DFT results

MACE-MPA-0 (machine-learned potential) gives FeCr2Se4 (space group C2/m) ((010) in-plane biaxial strain of +1.5%) an E(ε) − E(0) of 2.019 meV per atom and a mean biaxial stress (tension positive) of 1.135 GPa.
PET-MAD-S 1.6+D3(BJ) (machine-learned potential) predicts that Mo4S7Se (space group Pm) ((001) in-plane biaxial strain of -4.5%) has an E(ε) − E(0) of 65.51 meV per atom and a mean biaxial stress (tension positive) of -13.44 GPa.
PBE+D3(BJ) predicts that InGaSeTe (space group P-6m2) (+2.4% uniaxial strain along [11-20]) has an E(ε) − E(0) of 2.709 meV per atom and a σ (uniaxial, tension positive) of 1.272 GPa.
PBEsol predicts that SrPbTi2O6 (space group Fm-3m) ((001) in-plane biaxial strain of -1%) has an E(ε) − E(0) of 3.091 meV per atom and a mean biaxial stress (tension positive) of -3.885 GPa.
MACE-MPA-0 (machine-learned potential) predicts that B2 ScAl (space group Pm-3m) ((001) in-plane biaxial strain of -1%) has an E(ε) − E(0) of 1.397 meV per atom and a mean biaxial stress (tension positive) of -1.132 GPa.
GFN1-xTB (tight binding) gives WMoSe4 (space group P-6m2) (-2.25% uniaxial strain along [0001]) an E(ε) − E(0) of 2.661 meV per atom and a σ (uniaxial, tension positive) of -2.103 GPa.
PBEsol predicts that InGa2As3 (space group Imm2) ((010) in-plane biaxial strain of -0.5%) has an E(ε) − E(0) of 0.501 meV per atom and a mean biaxial stress (tension positive) of -0.664 GPa.
MACE-MPA-0 (machine-learned potential) gives Ga5Al3N8 (space group Cm) ((001) in-plane biaxial strain of +2.4%) an E(ε) − E(0) of 15.92 meV per atom and a mean biaxial stress (tension positive) of 9.137 GPa.
PBE+D3(BJ) predicts that HfSnS4 (space group C2/m) (-3.6% strain applied along the [001] axis) has an E(ε) − E(0) of 9.515 meV per atom and a σ (uniaxial, tension positive) of -3.810 GPa.
WC predicts that HfSi2O6 (space group C222) (-2.4% biaxial strain in the (100) plane) has an E(ε) − E(0) of 8.241 meV per atom and a mean biaxial stress (tension positive) of -3.194 GPa.
LDA predicts that titanite (CaTiSiO5) (space group C2/c) ((100) in-plane biaxial strain of +4.5%) has an E(ε) − E(0) of 46.97 meV per atom and a mean biaxial stress (tension positive) of 13.76 GPa.
PBEsol gives InGaSb2 (space group P3m1) (-3% biaxial strain in the (10-10) plane, other dimensions held) an E(ε) − E(0) of 21.79 meV per atom and a mean biaxial stress (tension positive) of -3.863 GPa.
SevenNet-0 (machine-learned potential) predicts that In3AlSb4 (space group Pmm2) (+1.5% biaxial strain parallel to (100), zero out-of-plane strain) has an E(ε) − E(0) of 4.143 meV per atom and a mean biaxial stress (tension positive) of 1.223 GPa.
GFN1-xTB (tight binding) predicts that 8H-SiC (space group P6_3mc) (+1.5% [11-20] uniaxial strain, lateral dimensions fixed) has an E(ε) − E(0) of 3.099 meV per atom and a σ (uniaxial, tension positive) of 5.803 GPa.
PET-OMat-S (machine-learned potential) gives CsCaI2Br (space group Pmmm) ((001) in-plane biaxial strain of +2%) an E(ε) − E(0) of 3.356 meV per atom and a mean biaxial stress (tension positive) of 0.575 GPa.
PET-OMAD-S+D3(BJ) (machine-learned potential) gives Mo2Se3Te (space group P3m1) ((0001) in-plane biaxial strain of -2%) an E(ε) − E(0) of 10.34 meV per atom and a mean biaxial stress (tension positive) of -4.458 GPa.